Calculated properties

DFT-r2SCAN run on CoPt2Al4 [R-3m] finished: Fermi-level DOS projected onto Co 3d orbitals (per eV per Co atom) = 0.35, Fermi-level DOS projected onto Pt 5d orbitals (per eV per Pt atom) = 0.085, Fermi-level DOS projected onto Al 3p orbitals (per eV per Al atom) = 0.13
DFT-r2SCAN run on BaAg12 [I4/mmm, #139] finished: Fermi-level DOS projected onto Ba 5d orbitals (per eV per Ba atom) = 0.55, Fermi-level DOS projected onto Ag 4d orbitals (per eV per Ag atom) = 0.033
DFT-r2SCAN run on Sc8Ga2Sn [C2/m, #12] finished: Fermi-level DOS projected onto Sc 3d orbitals (per eV per Sc atom) = 0.98, Fermi-level DOS projected onto Ga 4s orbitals (per eV per Ga atom) = 0.014, Fermi-level DOS projected onto Ga 4p orbitals (per eV per Ga atom) = 0.29, Fermi-level DOS projected onto Sn 5s orbitals (per eV per Sn atom) = 0.010, Fermi-level DOS projected onto Sn 5p orbitals (per eV per Sn atom) = 0.14
DFT-r2SCAN run on Sc3CoC4 [Immm, #71] finished: Fermi-level DOS projected onto Sc 3d orbitals (per eV per Sc atom) = 0.26, Fermi-level DOS projected onto Co 3d orbitals (per eV per Co atom) = 0.61, Fermi-level DOS projected onto C 2p orbitals (per eV per C atom) = 0.15
DFT-r2SCAN run on Ca3Ni3Si2 [Pnma, #62] finished: Fermi-level DOS projected onto Ca 3d orbitals (per eV per Ca atom) = 0.39, Fermi-level DOS projected onto Ni 3d orbitals (per eV per Ni atom) = 0.48, Fermi-level DOS projected onto Si 3p orbitals (per eV per Si atom) = 0.39
DFT-r2SCAN run on Mg2Pd8Bi [Immm, #71] finished: Fermi-level DOS projected onto Pd 4d orbitals (per eV per Pd atom) = 0.24, Fermi-level DOS projected onto Bi 6s orbitals (per eV per Bi atom) = 0.060, Fermi-level DOS projected onto Bi 6p orbitals (per eV per Bi atom) = 0.52
DFT-r2SCAN run on Ca2AlGe [Amm2, #38] finished: Fermi-level DOS projected onto Ca 3d orbitals (per eV per Ca atom) = 0.25, Fermi-level DOS projected onto Al 3p orbitals (per eV per Al atom) = 0.37, Fermi-level DOS projected onto Ge 4s orbitals (per eV per Ge atom) = 0.002, Fermi-level DOS projected onto Ge 4p orbitals (per eV per Ge atom) = 0.18
DFT-r2SCAN run on BaMnIrP2 [I-4m2, #119] finished: Fermi-level DOS projected onto Ba 5d orbitals (per eV per Ba atom) = 0.12, Fermi-level DOS projected onto Mn 3d orbitals (per eV per Mn atom) = 0.57, Fermi-level DOS projected onto Ir 5d orbitals (per eV per Ir atom) = 0.42, Fermi-level DOS projected onto P 3p orbitals (per eV per P atom) = 0.12
DFT-r2SCAN run on RuSi [P2_1/c, #14] finished: Fermi-level DOS projected onto Ru 4d orbitals (per eV per Ru atom) = 0.68, Fermi-level DOS projected onto Si 3p orbitals (per eV per Si atom) = 0.17
DFT-r2SCAN run on Ba3ZnAl4 [Pmmn, #59] finished: Fermi-level DOS projected onto Ba 5d orbitals (per eV per Ba atom) = 0.59, Fermi-level DOS projected onto Zn 3d orbitals (per eV per Zn atom) = 0.008, Fermi-level DOS projected onto Al 3p orbitals (per eV per Al atom) = 0.31
DFT-r2SCAN run on Ru2IrO6 [P321, #150] finished: Fermi-level DOS projected onto Ru 4d orbitals (per eV per Ru atom) = 0.72, Fermi-level DOS projected onto Ir 5d orbitals (per eV per Ir atom) = 0.62, Fermi-level DOS projected onto O 2p orbitals (per eV per O atom) = 0.19
DFT-r2SCAN run on Ti6TaIr5 [Immm, #71] finished: Fermi-level DOS projected onto Ti 3d orbitals (per eV per Ti atom) = 0.50, Fermi-level DOS projected onto Ta 5d orbitals (per eV per Ta atom) = 0.32, Fermi-level DOS projected onto Ir 5d orbitals (per eV per Ir atom) = 0.27
DFT-r2SCAN run on La2NiZn5 [Cmcm, #63] finished: Fermi-level DOS projected onto La 5d orbitals (per eV per La atom) = 1.06, Fermi-level DOS projected onto La 4f orbitals (per eV per La atom) = 0.12, Fermi-level DOS projected onto Ni 3d orbitals (per eV per Ni atom) = 0.39, Fermi-level DOS projected onto Zn 3d orbitals (per eV per Zn atom) = 0.009
DFT-r2SCAN run on W2NiB2 [Immm, #71] finished: Fermi-level DOS projected onto W 5d orbitals (per eV per W atom) = 0.46, Fermi-level DOS projected onto Ni 3d orbitals (per eV per Ni atom) = 0.35, Fermi-level DOS projected onto B 2p orbitals (per eV per B atom) = 0.065
DFT-r2SCAN run on Hf2Pd3Au4 [C2/m] finished: Fermi-level DOS projected onto Hf 5d orbitals (per eV per Hf atom) = 0.53, Fermi-level DOS projected onto Pd 4d orbitals (per eV per Pd atom) = 0.16, Fermi-level DOS projected onto Au 5d orbitals (per eV per Au atom) = 0.052
DFT-r2SCAN run on Zr6PtC4 [Cmcm, #63] finished: Fermi-level DOS projected onto Zr 4d orbitals (per eV per Zr atom) = 0.37, Fermi-level DOS projected onto Pt 5d orbitals (per eV per Pt atom) = 0.18, Fermi-level DOS projected onto C 2p orbitals (per eV per C atom) = 0.094